Calculated properties

When the gas-phase dissociative ionization e⁻ + NiCl2(cod) → NiCl2 + cod⁺ + 2 e⁻ (cod: 1,5-cyclooctadiene) is calculated with r2SCAN-D4//ωB97X-D3(BJ) (remark: not checked against measurements), the thermochemical onset at 0 K is 9.58 eV.